InGa₃Sb₂As₂ in No. 156 (uniaxial strain ε = +2.4% along [1-100]) was studied in SG4, where its volume equals 27 Å³/atom.

Within CHGNet 0.3.0 (machine-learned potential), Sr₂HfFeO₆ in No. 225 is found to have a lowest optical phonon at the zone centre (negative if imaginary) of -130.3 cm⁻¹.

LaCuO₃ in No. 167 (uniaxial strain ε = -2% along [0001]) was studied in PBEsol+D3(BJ), where its density of states within about 0.2 eV of the Fermi level equals 0.268 states/eV per atom.

Within MACE-MPA-0 (machine-learned potential), V₇Co in No. 139 (remark: without LO-TO splitting) is found to have a top optical phonon of 258 cm-1.

Within PBEsol, MnFe5Pd2 in I4/mmm is found to have an energy of formation of 0.1 eV/atom.

CaAgTeF in P4/nmm was studied in PET-MAD-S 1.6 (machine-learned potential), where its energy of formation equals -2.1 eV/atom.

Within rev-vdW-DF2, MgCdPb2O4 in Pmm2 is found to have an extinction coefficient at 193 nm of 1.625.

Sc₅Rh₄Cu in No. 123 was studied in AM05, where its density of states within about 0.2 eV of the Fermi level equals 0.429 states/eV per atom.

C10H16O5 in P1 (at 0.5 GPa) was studied in rVV10, where its lattice constant a equals 5.810 Å, its lattice constant c equals 7.148 Å, its density equals 1.476 g/cm³, its mean distance to the nearest neighbour equals 1.145 Å, its shortest distance from H to its first shell of neighbours equals 0.989 Å and its longest distance from H to its first shell of neighbours equals 1.104 Å.

V4TiSSe9 in P3m1 was studied in rVV10, where its density equals 5.278 g/cm³, its mean distance to the nearest neighbour equals 2.513 Å, its lattice constant a equals 3.435 Å, its lattice constant c equals 30.61 Å and its mean distance from the V site to its 6 nearest neighbours equals 2.524 Å.

Within PBEsol, HFeOSe in No. 6 ((010)-plane biaxial strain: -3%, cell clamped out of plane) (remark: doubtful) is found to have a spin polarisation near the Fermi level of 4.27 %.

TaW₅Mo in No. 42 ((001) biaxial strain, ε = -4.5%) was studied in HSE06, where its computed band gap equals 0.0 eV.